DFT results

LDA predicts that tetragonal Mg1 O2 Sr1 (space group P4/mmm, no. 123) (remark: doubtful: the cell and its end members may not have kept one structure) has a ΔH_mix relative to SrO (Fm-3m) and MgO (Fm-3m) of 367.0 meV/atom.